Computed values

compound, system, method, remark, result
amorphous Al2O3 with 7.2 OH per nm², "reaction [C4H12NSi]* + Ru(tmm)(CO)3 → [C4H12NSi]Ru(tmm)(CO)2* + CO (Ru(tmm)(CO)3 = tricarbonyl(trimethylenemethane)ruthenium) at a full inhibitor layer of bis(dimethylamino)dimethylsilane (bound by SiMe2(NMe2)2 + H* → SiC4H12N* + C2H7N; 1.8 per nm²), 1.11 nm² cell", r²SCAN+rVV10, not checked against measurements; an unconfirmed saddle; one patch of a glass that a learned potential made; the slab has a lower form, energy of the transition state with respect to the separated reactants 1.55 eV; activation energy E_a referenced to the adsorbed state 2.09 eV
bare Ru(0001), "reaction AlMe3 → AlMe2* + Me* (AlMe3 = trimethylaluminium) at a full inhibitor layer of butanethiol (bound by BuSH → C4H9S* + ½ H2; 5.7 per nm²), less one molecule per cell,, 1.57 nm² cell", r²SCAN+rVV10, not checked against measurements; the top may be a constrained point on the way into the layer, energy of the transition state with respect to the separated reactants -0.34 eV
amorphous Si₃N₄ with 4.3 NH₂ and 4.3 NH per 100 Å² of surface, "reaction [C2H3O2]* + Hf(NO3)4 → NO3* + [C2H3O2]Hf(NO3)3 at a full inhibitor layer of acetic acid (bound by AcOH + NH2* → C2H3O2* + NH3; 4.3 per nm²), less one molecule per cell,, 1.16 nm² surface unit cell", rev-vdW-DF2//r²SCAN+rVV10, "not checked against measurements; from a constrained structure, not a true saddle; its edge-sharing tetrahedra may be unusually reactive; one patch of a glass that a learned potential made; the slab has a lower form", energy of the transition state with respect to the separated reactants 0.95 eV; activation energy E_a referenced to the adsorbed state 2.02 eV
bare W(110), "reaction HfCl4 → HfCl3* + Cl* at a full inhibitor layer of acetic acid (bound by AcOH → C2H3O2* + ½ H2; 7.4 per nm²), less one molecule per cell,, 1.48 nm² cell", rev-vdW-DF2//r²SCAN+rVV10, "not checked against measurements; the inhibitors move aside, over an unknown barrier", "energy of the transition state with respect to the separated reactants 1.98 eV; activation energy E_a referenced to the adsorbed state 2.30 eV; ΔE_TS = E_TS(with inhibitor) − E_TS(without inhibitor), best site on each surface 4.59 eV; energy change of reaction from isolated reactants to adsorbed products 0.88 eV"